rVV10 gives Sn_Zr in orthorhombic ZrTe5 (#63) (1 in 6) (remark: doubtful) a substitution energy E_sub of 3.5 eV.
DFT (LDA) predicts that Cd_Zn^{0} (next to 4 S) in rhombohedral Zn2Cd5S6Se (#160) (42-atom cell, from the pure elements) (remark: doubtful: it includes the strain energy of another functional's geometry) has a formation enthalpy of 0.0 eV.
hybrid DFT (HSE06) gives trigonal Zn2HgMgTe4 (#156) a computed widest band gap in the vicinity of the Fermi level of 1.318 eV and a computed HOMO-LUMO energy gap ΔEHL of 1.318 eV.
PET-OMAD-S (machine-learned potential) predicts that Pb_Si in tetragonal V2LaSi2C (#123) (1 in 8) has a substitution energy E_sub of 1.8 eV.
PET-MAD-S 1.6 (machine-learned potential) predicts that orthorhombic Sn2In6Ag2Au3Cu3 (#42) has a mean atomic volume of 20 Å3/atom.
DFT (r2SCAN) predicts that Sb_Zn in rhombohedral Zn2KBO3Br2 (#155) (1 in 14) has a total spin magnetic moment of the cell of 1 μB and a maximum local spin moment of 0.204 μB.
HSE03 predicts that monoclinic ZnCd2SeTe2 (010) (#8) (6.6 Å film) has a computed Eg of 2.2 eV.
hybrid DFT (HSE06) gives tetragonal Ga2Co3Fe (110) (#123) (8.0 Å film) (remark: doubtful: it includes the strain energy of another functional's geometry) a surface energy of 1.4 J/m2.